First-principles data

DFT-PBEsol predicts that 6H-SiC (P63mc) has a structural energy difference relative to the R3m form of 0.06 meV/atom.